Simulation summary

DFT-PBEsol run on InAlN2 in #156, neutral N self-interstitial, 36-atom cell finished: maximum atomic displacement in the host lattice = 0.723 Å
PBE+D3(BJ) run on Bi3SbSeTe5 in P1, neutral Bi vacancy (site 2 of 3), 30-atom cell finished: mean radial displacement of the defect's first coordination shell (positive outward) = -0.061 Å, maximum atomic displacement in the host lattice = 0.280 Å
PET-OMAD-S (machine-learned potential) run on KAuS in Cmcm, (100) surface, 9.4 Å film finished: surface formation energy = 0.2 J m⁻²
SevenNet-l3i5+D3(BJ) (machine-learned potential) run on Sr2PbO4-type Cd2SnO4, neutral Sn-on-Cd antisite defect, 28-atom cell, from the pure elements finished: energy of formation = 0.4 eV
BLYP run on D03 Fe3Si(110), 7.8 Å film (remark: doubtful: it includes the strain energy of another functional's geometry) finished: surface formation energy = 1.6 J m⁻²
r2SCAN0 run on chalcopyrite CuAlSe2(110), 4.0 Å film finished: electron affinity (EA) = 2.6 eV
DFT-PBEsol run on Mg2CdZnS4 in #166 finished: a = 3.679 Å, cell length c = 36.06 Å
TPSS run on HfZrGa in #46 (remark: doubtful: it includes the strain energy of another functional's geometry) finished: formation energy from the elements = -0.5 eV per atom
DFT-PBE run on Sn7S2Se5 in C2/m, (100) surface, 8.4 Å film (remark: doubtful: it includes the strain energy of another functional's geometry) finished: surface formation energy = 0.2 J m⁻²
DFT-PBE run on BaPbTi2O6 in I4mm (remark: doubtful: it relaxed to a cell whose proportions differ from the given one's by over 8%) finished: V/N = 14 Å3/atom
DFT-PBE run on Nb6AsP5(010) in #44, 15.0 Å film finished: workfunction = 4.7 eV
DFT-PBEsol run on PbSi2 in #187 (remark: doubtful: it includes the strain energy of another functional's geometry) finished: formation energy from the elements = 0.4 eV per atom